* RbAu(IO₃)₄ in C2: r2SCAN meta-GGA (remark: without LO-TO splitting) top optical phonon 822 cm-1
* Ba₄YCuW₂O₁₂ in P4/mmm: r2SCAN meta-GGA (remark: has imaginary modes; without LO-TO splitting) top optical phonon 841 cm-1